compound	case	functional	remark	result
loss of one H atom from adsorbed BH₃ to the Mo(110) surface, leaving BH₂* and H*, at a boron precoverage of 23.2 atoms per nm²	1.12 nm² surface supercell	harmonic transition-state theory on RPBE//rev-vdW-DF2	an adsorbed state may be short-lived	log₁₀(k_−1/s⁻¹), reverse step, per site with θ = 1 for each reacting adsorbate, T = 300 °C 8.9
gas-phase reaction TeH(iPr) → Te + C3H8	-	transition-state theory on ωB97M(2)//PBE0-D3(BJ)	not checked against measurements; the products need a change of spin	log10 of the first-order rate coefficient at the high-pressure limit, in s⁻¹, at 200 °C -4.6; log10 of the first-order rate coefficient at the high-pressure limit, in s⁻¹, at 300 °C -1.5; log10 of the first-order rate coefficient at the high-pressure limit, in s⁻¹, at 400 °C 0.7
gas-phase dissociative ionization e⁻ + MoCpCl(CO)2 → MoCpCl(CO) + CO⁺ + 2 e⁻	-	ωB97M-V//ωB97X-D3(BJ)	not checked against measurements; a ground state's spin is unsure	thermochemical threshold Eth(0 K) 15.58 eV
cleavage of the Si–Si bond in the Si cluster model Si(SiH₃)F₂-SiH₃ by HF in water	explicit solvation by 4 further H2O, 1 mol dm⁻³ etchant, by an associative mechanism	LC-ωPBE-D3(BJ)/SMD//B3LYP-D4	this method missed its lab check	relative Gibbs energy of the pre-reactive complex (25 °C, separated reactants as zero) 27.2 kJ mol⁻¹; relative Gibbs energy of TS1 (Si-F bond forming and H transfer, 25 °C, separated reactants taken as zero) 28.5 kJ mol⁻¹; G(adduct intermediate) − G(separated reactants) at 25 °C 17.3 kJ mol⁻¹; ΔG(TS2) vs. separated reactants (Si–Si cleavage, 2 H transfers, 25 °C) 83.0 kJ mol⁻¹; relative Gibbs energy of the post-reaction complex (25 °C, separated reactants as zero) -91.7 kJ mol⁻¹
metal-ferroelectric-metal stack of (001)-oriented Pca2_1 Hf₀.₅Zr₀.₅O₂ and Si-terminated MoSi₂(001) at zero bias	8 cation planes thick, ordered alloy, tetragonal MoSi2 strained to fit the film, abrupt single-domain model, polarization counted from cubic fluorite, polarized from bottom to top, with one O vacancy in the outermost layer at the bottom interface, one per 53 Å², neutral cell, planes counted from the interface that the polarization points away from	r2SCAN+rVV10	not checked against measurements	energy shift of the bands in cation layer 7 upon defect formation (EF set to zero) -0.03 eV; energy shift of the bands in cation layer 8 upon defect formation (EF set to zero) -0.01 eV
bare Cu(111)	ordered monolayer of the phosphonic acid C4H11O3P (R-PO(OH)2 → RPO3* + H2, R = butyl), 3.64 molecules per nm², 1 per cell	rev-vdW-DF2	this kind of calculation missed its lab check; such tilts were far too large	chain tilt θt away from the perpendicular to the surface 56 deg
clean Ir(111)	Cl atom (bonded to 3 Ir of the surface; one of 2 alike) of the adsorbed product of the step MoO2Cl* → MoO2* + Cl* (earlier: MoO2Cl2 dissociates at its bond to Cl), coverage 0.98 × 10¹⁴ cm⁻²	r2SCAN ΔSCF on r2SCAN+rVV10 geometries	its lab check passed, but had no case like this; the product may have lower forms	Cl 2p3/2 core-level binding energy relative to EF (calibrated against one experimental peak) 198.70 eV
reaction CH₃C(O)OOH + SiH(SiH₃)₂(OSiH₃) → CH₃COOH + SiH(SiH₃)(OSiH₃)₂ in aqueous solution	1 M in pure H2O, no dissociation, no explicit solvent waters	PBE0-D3(BJ)/SMD//B3LYP-D4	checked against only a few measurements	ΔrG(25 °C) -502.1 kJ mol⁻¹